Task: estimate the HISS result for C3H3N7S3 [P-1] (at 3 GPa).
Answer: computed energy band gap 1.61 eV

Task: estimate the HSE result for SrCaMg4Al4N8 [P1] (+2.25% biaxial strain in the (001) plane, other dimensions held).
Answer: computed energy band gap 3.30 eV

Q: What does LDA (VWN) give for CoCu2Sb8 [P-1]?
A: The density of states within about 0.4 eV of the Fermi energy is 0.441 states/eV per atom.

Q: What does r²SCAN give for hexagonal Y<sub>6</sub>CoBiSb [P-6] (+3% biaxial strain in the (10-10) plane)?
A: The length of lattice vector c is 4.241 Å, the volumetric mass density is 6.015 g/cm^3, the average nearest-neighbor distance ⟨d<sub>NN</sub>⟩ is 3.038 Å, the shortest Sb–X distance (X in the first shell) is 3.217 Å, the longest Sb bond length in the first coordination shell is 3.361 Å and the ε<sub>⊥</sub> (normal to the (10-10) plane) is -2.519 %.

Q: What does GLLB-SC give for trigonal Mg<sub>2</sub>Zn<sub>4</sub>S<sub>5</sub>Te [P3]?
A: The effective mass of electrons is 0.20 mₑ.

Task: estimate the MACE-MPA-0 (machine-learned potential) result for Mn5Ga6 [Immm].
Answer: arithmetic mean of the Voigt and Reuss shear moduli 38.71 GPa, polycrystalline Young's modulus (Hill) 101.0 GPa, Hill-averaged Poisson ratio 0.304, longitudinal wave velocity of the polycrystalline aggregate 4.348 km/s, transverse wave speed c<sub>T</sub> in a polycrystalline solid 2.307 km/s and θ<sub>D</sub> from elastic constants 315.6 K

Task: estimate the MACE-MPA-0 (machine-learned potential) result for orthorhombic InAlPAs [Pmn2<sub>1</sub>] (remark: without LO-TO splitting).
Answer: maximum zone-center phonon frequency (no LO-TO splitting) 410 1/cm

Task: estimate the OFR2 result for tetragonal TaRhPdZn [I-4m2].
Answer: density of states within about 0.2 eV of the Fermi energy 0.409 states/eV per atom and average v<sub>F</sub> 2.423 10⁵ m/s

Task: estimate the HSEsol result for orthorhombic TiCo<sub>6</sub>Si<sub>5</sub> [Cmmm].
Answer: computed energy band gap 0.00 eV

Q: What does LDA give for tetragonal Re<sub>5</sub>Ni [P4/mmm] (on the lattice of Mn5Ni)?
A: The computed energy band gap is 0.00 eV.

Q: What does r2SCAN+SOC give for trigonal Pt<sub>2</sub>Ni<sub>3</sub>Pb<sub>4</sub> [P3m1] (-2.25% biaxial strain in the (0001) plane, other dimensions held)?
A: The computed energy band gap is 0.00 eV.

Q: What does r²SCAN give for tetragonal Ca<sub>2</sub>Au<sub>5</sub>Al<sub>2</sub> [P4/mmm] (-1% biaxial strain in the (100) plane)?
A: The mean atomic volume is 20.1 Å³ per atom.